Computed values

Crystal & Symmetry & Case & Method & Remark & Result \\
\hline
reaction Ru(CH3)Cp(CO)2* → Ru(CH2)Cp(CO)2* + H* on Ru(0001) & - & - & rev-vdW-DF2 & this method puts whole depositions too far uphill & energy change of the surface reaction, each species adsorbed on its own -0.72 eV \\
an O vacancy near the interface of amorphous HfO2 on amorphous InGaZn4O7 & - & 0.1 Å into the amorphous InGaZn4O7 from interface 2, total charge +1, reaction: H in the O vacancy → the vacancy + H on a nearby anion & DFT (r2SCAN) & one path at one site in one model; only H's modes are counted; not checked against measurements & vibrational zero-point term in the forward activation barrier for ¹H -0.073 eV; ZPE correction to the forward barrier (D) -0.052 eV; zero-point correction to the reverse barrier with hydrogen -0.158 eV; zero-point contribution to the barrier of the back reaction with deuterium -0.112 eV; ZPE correction to ΔE$_{rxn}$ with ordinary hydrogen (protium) 0.085 eV; ZPE correction to ΔE$_{rxn}$ with D in place of H 0.060 eV \\
amorphous SiO$_2$ surface at a coverage of 4.1 OH per nm² & - & F atom (in a molecule with no bond to the surface; bonded to Cl) of intact adsorbed ClF3, coverage 0.69 per nm² & r²SCAN+rVV10 & one small patch, and a learned potential made the glass; the surface is metastable, as it has a lower form & length of the F–Cl bond 1.62 angstrom; height relative to the topmost heavy atom of the surface before adsorption -0.7 angstrom \\
the reaction CH2NCH* → CH2NC* + H* on Mo/N-terminated β-Mo2N(001) & - & - & harmonic transition-state theory on r²SCAN+rVV10//rev-vdW-DF2 & the same calculation in rev-vdW-DF2 missed its lab check on barriers; the program warned about an electronic state & log10 of the rate constant of the forward reaction in s⁻¹ at 200 °C 8.2; log10 of the rate constant of the forward reaction in s⁻¹ at 300 °C 9.1; log10 of the rate constant of the forward reaction in s⁻¹ at 400 °C 9.7; log10 k$_b$ (s⁻¹ per site, unit coverages) at 300 °C 9.1 \\
amorphous indium gallium oxide with an atomic In:Ga ratio of 3:1 & - & In atom (bonded to 6 O at 2.11 to 2.24 Å), defect-free, quenched sample 4 & LAK on r²SCAN geometries & such values missed their lab check, which had only other elements; a learned potential made the glass & ¹¹⁵In nuclear quadrupole coupling constant (C_Q) 165 MHz \\
hydrogen-free a-SiOC containing 9 at.% carbon (Si$_{42}$C$_{10}$O$_{64}$ cell) & - & one NH3 molecule, at one cell's bottleneck, in a ring of 9 Si, 2 C and 7 O atoms, centred 1.71 Å from the nearest atom of the undisturbed glass, closest contact N to Si 1.90 Å, at the transition state & r²SCAN+rVV10 & the glass is a bond-switching model; for the intact gas, which may also react with the glass & 7th highest harmonic vibrational wavenumber of the guest in the rigid glass 950 1/cm; 8th highest harmonic vibrational wavenumber of the guest in the rigid glass 790 1/cm; 9th highest harmonic vibrational wavenumber of the guest in the rigid glass 550 1/cm; 10th highest harmonic vibrational wavenumber of the guest in the rigid glass 390 1/cm; 11th highest harmonic vibrational wavenumber of the guest in the rigid glass 290 1/cm \\
gas-phase reaction [SiF2]2 → 2 SiF2 & - & - & r²SCAN-D4//PBE0-D3(BJ) & not checked against measurements & ΔH_298K of dissociation 48.1 kJ mol⁻¹ \\
SiH$_2$I$_2$ on the silicon-terminated IrSi(011) surface, Miller index referred to axes b < a < c & - & - & detailed balance with unit sticking on r²SCAN+rVV10//rev-vdW-DF2 & the same calculation in rev-vdW-DF2 missed its lab check on binding energies; some starts fell apart, so it may be short-lived & common logarithm of the desorption rate coefficient k$_{des}$ in s⁻¹ at 200 °C 8.1; common logarithm of the desorption rate coefficient k$_{des}$ in s⁻¹ at 300 °C 9.5; common logarithm of the desorption rate coefficient k$_{des}$ in s⁻¹ at 400 °C 10.5 \\
monoclinic Ga$_2$O$_3$ & - & manganese substituting for gallium (Mn$_{\mathrm{Ga}}$), charge 0, spin 2, on the Ga site with 6 O at a mean 2.00 Å, about C1 symmetry, nucleus: Ga with 4 O at 1.83 to 1.87 Å, 3.28 Å from the atom with the most spin, mean of 2 alike & DD-PBE0 on HSE06 geometries & the isotropic part lacks core polarization & ⁶⁹Ga isotropic hyperfine coupling 6.43 MHz; ⁶⁹Ga anisotropic hyperfine parameter b (A∥ = a + 2b) 0.71 MHz \\
Pt5TlAs & P4/mmm & r2SCAN structure & DFT (PBEsol) & - & G/A (ballistic) across (001) 0.228 ×10¹⁵ S/m²; G/A (ballistic) across (100) 0.181 ×10¹⁵ S/m²; G/A (ballistic) across (110) 0.193 ×10¹⁵ S/m²; G/A (ballistic) across (101) 0.206 ×10¹⁵ S/m²; G/A (ballistic) across (111) 0.204 ×10¹⁵ S/m² \\
clean (111) facet of Cu & - & reaction SiH3(nBu) → C4H11Si* + H* (by C-H scission; SiH3(nBu) = butylsilane), 0.88 nm² cell & RPBE//r²SCAN+rVV10 & r2SCAN+rVV10 missed its lab check on barriers & activation energy E$_a$ referenced to the adsorbed state 1.45 eV; transition-state energy relative to the separated reactants 2.22 eV \\
free-standing (110) slab of tetragonal (P42/nmc) ZrO$_2$ with 6 cation layers & - & indexed on a 3.6 × 3.6 × 5.2 Å cell, with 1 HF taken up on each face per 26 Å² cell & r²SCAN+rVV10 & not checked against measurements; it may have no barrier to the lower form; only metastable & avg. bond length of surface F (CN = 2) 2.13 angstrom; mean net Bader charge of surface F coordinated to 2 metal atoms -0.76 e; avg. bond length of surface O (CN = 2) 2.00 angstrom; mean net Bader charge of surface O coordinated to 2 metal atoms -1.22 e; avg. bond length of surface O (CN = 3) 2.18 angstrom; mean net Bader charge of surface O coordinated to 3 metal atoms -1.36 e \\